r2SCAN gives Si-for-Al substitution at the Σ5 (310)[001] symmetric tilt grain boundary in RhAl of CsCl type (substituting on the most compressed Al site, one solute atom per 0.84 nm²) (remark: not checked against measurements) a segregation energy from a substitutional site in bulk RhAl (negative if bound) of -0.55 eV.